Computed values

Within HSE06 + Boltzmann transport with a constant mean free path, SrRu4Sb12 [Im-3] (r2SCAN structure) (remark: the same calculation in r2SCAN missed its lab check; may not be converged) is found to have an ordinary Hall coefficient R0 in the weak-field limit at 295 K (negative for electron-like carriers) of 33.2 ×10⁻¹⁰ m³/C.